Computed values

first intermediate in the aqueous cleavage of the Si-N bond of SiH(NH2)2-NHSiH3 (a cluster model of hydrogen-rich nitride or polysilazane) by F⁻, 3 further explicit waters, etchant at 1 mol/L, associative path; at this point: adduct
functional: B3LYP-D4/C-PCM
r(Si–N_leaving): 1.758 angstrom
Si–F bond distance (new bond): 1.805 angstrom
angle of the new bond relative to the bond to the leaving group: 89 degrees

the gas-phase dissociative electron attachment e⁻ + SiF2(NMe2) → SiF2⁻ + NMe2
functional: CCSD(T)//ωB97X-D3(BJ)
remark: not checked against measurements
thermodynamic energy threshold E_thr at 0 K: 1.81 eV

MoO2(C2H4)F adsorbed on Mo(110)
functional: r2SCAN+rVV10//rev-vdW-DF2
remark: the same calculation in rev-vdW-DF2 missed its lab check
energy of formation from Mo(s), CH4(g), HF(g), H2O(g) and H2(g): -2.88 eV

aqueous species AgCl2⁻, linear, singlet
functional: ωB97M-V/SMD//B3LYP-D4 with no outer waters
E_HOMO: -9.376 eV
lowest unoccupied molecular orbital (LUMO) energy (state may be diffuse): 0.691 eV
ΔG_solv (implicit solvent): -198.8 kJ/mol
dipole moment μ about the centre of mass: 0.00 D

low-density amorphous InGaZnO4 (4.75 g/cm³), O atom (bonded to 2 In and 1 Zn; 2.90 Å from the defect) at an O vacancy holding one H (charge +1; as H on metal; the missing O was bonded to 2 In, 1 Ga and 1 Zn; nearest metals Zn at 2.1 Å, Ga at 2.2 Å, In at 2.6 Å, In at 2.7 Å and Ga at 3.3 Å)
functional: LAK on r2SCAN geometries
remark: such values missed their lab check; a learned potential made the glass; the sign means little, as η is near 1
¹⁷O quadrupolar coupling constant C_Q: 4.97 MHz

monoclinic HfO2 (No. 14), vacancy–Mg complex (Va_O–Mg_Hf), in its lowest form at each charge
functional: HSE06
remark: not checked against measurements
Ω_rel at q = 0: -1.7 Å^3
formation energy sensitivity to equibiaxial tensile strain in the (001) plane for the defect with charge 0, ∂E_form/∂ε: 15 meV/%
dE_f/dε (uniaxial stress ∥ [100], tensile ε > 0, q = 0): -11 meV/%

Σ3 (111)[1-10] symmetric tilt grain boundary in fcc Cu, pulled along its normal at 0 K with the lateral lattice held, 12-site bicrystal 2.5 Å across at its narrowest with boundaries 12 Å apart, 450 eV cutoff, strain counted from the clean bicrystal's length, tension positive
functional: r2SCAN
axial stress at an applied strain of 0%: -1.2 GPa
axial stress at an applied strain of 3%: 7.1 GPa
axial stress at an applied strain of 6%: 13.2 GPa
axial stress at an applied strain of 9%: 17.5 GPa
axial stress at an applied strain of 12%: 20.6 GPa
axial stress at an applied strain of 15%: 22.9 GPa

diamond cubic Si, H in an interstitial position (H_i), charge 0, spin 1/2, about D3d symmetry, nucleus: Si with 4 Si at 2.36 Å, 6.68 Å from the atom with the most spin, mean of 6 alike
functional: PBEsol on HSE06 geometries
remark: this charge is never the stable one; probably depends on the cell's size
spin-up minus spin-down electron count in the atom's Voronoi cell: 0.002 electrons

aqueous half-reaction [RuO2F(OH)(H2O)] + H2O + 2 H⁺ + 2 e⁻ ⇌ [RuF(OH)3(H2O)2]
functional: r2SCAN-D4/SMD//B3LYP-D4 with 12 explicit outer waters
remark: the method's mean absolute error on like measurements is 0.30 V
standard reduction potential vs. SHE: 0.92 V

wurtzite GaN (P63mc), Os on Ga's site, net spin 2 μB at charge +3 and 1 μB at charge +2
functional: HSE06
remark: such values missed their lab check
PL FWHM (0 K, electron capture, initial charge +3): 0.37 eV

bond scission of adsorbed CH3NH that gives CH3* and NH* on Si-terminated C54-type TiSi2(111)
functional: rev-vdW-DF2
remark: this method missed its lab check
activation energy from the adsorbed reactant: 1.83 eV

aqueous oxidation of the Ge-Ge bond of GeH2(GeH3)-GeH3 (a cluster model of germanium) by H2O2 with NH3, 3 further explicit waters, etchant at 1 mol/L, its parts already together, one-step oxidation
functional: PBE0-D3(BJ)/SMD//B3LYP-D4
remark: this method missed its lab check
G(reactant complex) − G(separated reactants) at 25 °C: 21.2 kJ/mol
Gibbs energy of the transition state relative to the separated reactants (2 Ge-O bonds form, Ge-Ge breaks and O-O breaks, 25 °C): 133.4 kJ/mol
G(product complex) − G(separated reactants) at 25 °C: -303.4 kJ/mol

hafnium-doped wurtzite Al0.75Sc0.25N (6.25% of the cation sites) with 2.08% compensating cation vacancies, stress-free, one quasi-random Al32Sc12Hf3N48 cell, single domain
functional: LDA
remark: the same calculation in r2SCAN+rVV10 missed its lab check
d33: 28.6 pm/V
d31: -10.0 pm/V
d15: -2.2 pm/V
substrate-clamped piezoelectric response d33,f along c: 15.16 pm/V

gas-phase dissociative ionization e⁻ + GeF(dmamp) → GeF⁺ + dmamp + 2 e⁻, dmamp: 1-dimethylamino-2-methyl-2-propoxo
functional: B2GP-PLYP-D3(BJ)//ωB97X-D3(BJ)
remark: not checked against measurements
thermodynamic energy threshold E_thr at 0 K: 12.43 eV

a-Ta2O5 (4.7 OH/nm²), H2O adsorbed on a full inhibitor layer of acetylacetone (enol) (bound by Hacac + OH* → C5H7O2* + H2O; 3.1 per nm²), 1.27 nm² cell, gas at 10 Pa
functional: transition-state theory on r2SCAN+rVV10
remark: this method missed its lab check on layers' densities and losses; one patch of a glass that a learned potential made; the slab has a lower form
lg θeq for molecular adsorption at 250 °C, with no reactions considered: -6.3

bare anatase TiO2(101), etch step CH3F(g) → CH3 (on 1 O) + F (on 1 Ti) (CH3F breaking its C-F bond), 1.16 nm² cell
functional: HSE06-D3(BJ)//r2SCAN+rVV10
remark: not checked against measurements
reactant adsorption energy before reaction (negative means binding): -0.58 eV
ΔE from the separated reactants to the product: -1.23 eV

gaseous W(CO)4(PH3), name: tetracarbonyl(phosphine)tungsten
functional: ωB97M-V//ωB97X-D3(BJ)
remark: not checked against measurements; far from the other functionals
adiabatic ionization energy: 7.36 eV

wet-chemical scission of the aluminum silicate model compound Al(OH)2(H2O)–OSi(OH)3 at its Al–O linkage by HF combined with H3O⁺ in aqueous medium, 3 further explicit waters, etchant at 1 mol/L, its parts already together, a path on which the metal first binds the new group
functional: ωB97M-V/C-PCM//B3LYP-D4
remark: this method missed its lab check; includes the metal's uptake of water; the metal may hold too few waters; forms with a further bridge, which can be much lower, were left out
G(reactant complex) − G(separated reactants) at 25 °C: -47.9 kJ/mol
G(TS1) − G(separated reactants) for Al–F bond formation with H transfer at 25 °C: -18.0 kJ/mol
G_rel of the 1st intermediate (intact bond, new metal-bound group other than H2O, T = 25 °C, referenced to separated reactants): -123.8 kJ/mol
Gibbs free energy change from the isolated reactants to the second transition state (involving 2 H transfers) at 25 °C: -74.6 kJ/mol
G(INT2) − G(separated reactants) at 25 °C (bond intact, new non-aqua ligand on the metal): -82.5 kJ/mol
ΔG(separated reactants → Al-O cleavage TS3) at 25 °C: -32.7 kJ/mol

reaction between adsorbed Pt(CH2CHCH2) and adsorbed H giving adsorbed Pt and adsorbed CH3CHCH2 on Si-terminated PtSi(011) (indexed with b < a < c)
functional: rev-vdW-DF2
remark: the saddle is mainly another motion than the bond's breaking
transition-state Pt–C bond length for the bond being broken: 3.50 angstrom
d(C–H) at the transition state for the incipient bond: 1.10 angstrom
modulus of the imaginary harmonic frequency of the transition structure on a rigid slab: 54 1/cm
q_ads(TS), net Bader charge: -1.12 e
change in forward activation energy on including zero-point energy: 0.05 eV

Ir(CH3C(O)CC(CH3)O)(CO)2(a) → Ir(CO)2(a) + CH3C(O)CC(CH3)O(a) on iridium (111)
functional: RPBE//rev-vdW-DF2
activation energy from the adsorbed reactant: 0.17 eV

a Ge dangling bond (backed by three Ge) near the interface of SiO2 on Ge(001), 1.1 Å into the Ge from interface 2, total charge 0, reaction: Ge• + H2 → Ge-H + H
functional: HISS
remark: one path at one site in one model; not checked against measurements
ETS − EIS: 1.40 eV
reverse reaction barrier: 0.05 eV
total-energy change from initial to final state: 1.35 eV

I atom transfer from adsorbed SiCl2I to the Si-terminated CoSi2(111) surface, leaving SiCl2*
functional: RPBE//rev-vdW-DF2
remark: not checked against measurements
ΔrE for separately adsorbed species: -0.40 eV

gas-phase reaction Mg(iPrCp)2 → Mg(iPrCp) + iPrCp
functional: a collision-limit estimate on ωB97M-V//PBE0-D3(BJ)
remark: not checked against measurements
log10 of the upper limit to the high-pressure-limit rate constant (s⁻¹) at 200 °C: -16.7
log10 of the upper limit to the high-pressure-limit rate constant (s⁻¹) at 300 °C: -10.0
log10 of the upper limit to the high-pressure-limit rate constant (s⁻¹) at 400 °C: -5.3

amorphous ternary oxide containing indium and zinc in a mole ratio of 2 to 1, O atom (neighbours Zn at 1.93 Å (which has 4 O), Zn at 2.00 Å (4 O), Zn at 2.02 Å (4 O), In at 2.33 Å (6 O); 3.11 Å from the defect) at an O vacancy (charge +1; the missing O was bonded to 2 In and 2 Zn; nearest metals In at 1.8 Å, Zn at 2.3 Å, Zn at 2.6 Å, In at 2.6 Å and Zn at 3.3 Å)
functional: LAK on r2SCAN geometries
remark: a learned potential made the glass; it may ionize in a larger cell; this form is never the stable one in HSE06
s-channel spin population in the atom's projector augmented-wave sphere: 0.007 electrons
p-electron spin moment of the atom within its PAW sphere: 0.090 electrons

gas-phase reaction CuCp(py) → CuCp + pyridine, py: pyridine
functional: a collision-limit estimate on ωB97M-V//PBE0-D3(BJ)
remark: not checked against measurements; unsure, as CCSD(T) disagrees
log10 of the upper limit to the high-pressure-limit rate constant (s⁻¹) at 200 °C: 0.4
log10 of the upper limit to the high-pressure-limit rate constant (s⁻¹) at 300 °C: 3.3
log10 of the upper limit to the high-pressure-limit rate constant (s⁻¹) at 400 °C: 5.3

the gas-phase reaction Ir(acac)(cod) → Ir(cod) + acac, acac: acetylacetonate, cod: 1,5-cyclooctadiene
functional: ωB97M(2)//PBE0-D3(BJ)
remark: not checked against measurements
heat of reaction, ΔH, at 298 K: 514.8 kJ/mol

amorphous In-Ga-Zn oxide (In:Ga:Zn = 10:1:1), O atom (bonded to 4 In at 2.10 to 2.30 Å), defect-free, quenched sample 3
functional: r2SCAN with semicore states
remark: such values missed their lab check; a learned potential made the glass
¹⁷O quadrupolar coupling constant C_Q: 2.55 MHz

hydroxylated monoclinic ZrO2(-111), with 4.5 bridging OH per nm², tricarbonyl(trimethylenemethane)ruthenium adsorbed, 1.33 nm² cell
functional: transition-state theory on ωB97M-V//r2SCAN+rVV10
remark: not checked against measurements
Arrhenius Ea for molecular desorption at 250 °C: 0.71 eV
decadic logarithm of the molecular desorption rate constant in s⁻¹ at 150 °C: 8.9
decadic logarithm of the molecular desorption rate constant in s⁻¹ at 250 °C: 10.6
decadic logarithm of the molecular desorption rate constant in s⁻¹ at 350 °C: 11.7
decadic logarithm of the molecular desorption rate constant in s⁻¹ at 450 °C: 12.4

Al_Ga in free-standing monolayer GaTe
functional: rev-vdW-DF2
stable charge state at midgap Fermi level: 0.00 e

abstraction reaction Nb(CH3)3Cl2 + H → Nb(CH3)3Cl + HCl in the gas phase
functional: PW6B95-D3(BJ)//ωB97X-D3(BJ)
remark: the same calculation in ωB97M-V missed its lab check on activation energies
activation enthalpy at 298 K relative to the separated reactants on the doublet surface: 17.4 kJ/mol

amorphous multicomponent oxide with In, Ga and Zn cations in a mole ratio of 1:4:1, Ga atom (neighbours O at 1.81, 1.81 and 1.87 Å; nearest metal Ga at 3.14 Å; 1.75 Å from the defect) with the most spin in its sphere at an O vacancy (charge +1; the missing O was bonded to 3 Ga; nearest metals Ga at 1.7 Å, Ga at 2.1 Å, Ga at 2.4 Å, Ga at 3.4 Å and In at 3.6 Å)
functional: HSE06 on r2SCAN geometries
remark: a learned potential made the glass; this form is never the stable one in HSE06
s-channel spin population in the atom's projector augmented-wave sphere: 0.054 electrons
p-electron spin moment of the atom within its PAW sphere: 0.077 electrons
net spin of d character in the atom's projector augmented-wave sphere: 0.011 electrons

cubic In2O3, S atom occupying an O lattice site (S_O), net spin 0 μB at charge +2 and 1 μB at charge +1
functional: DD-r2SCAN
remark: a lower electronic state was found; one charge is never the lowest (negative U); from an extrapolated curve; such values missed their lab check
E_rel (q = +1, from the q = +2 geometry): 2.12 eV
Huang–Rhys factor on the q = +1 potential energy surface, starting from the q = +2 structure: 80